{"compound": "Pb2Si3C3", "space_group": "No. 6", "method": "PET-OMat-S (machine-learned potential)", "volume [Å^3/atom]": 16.7}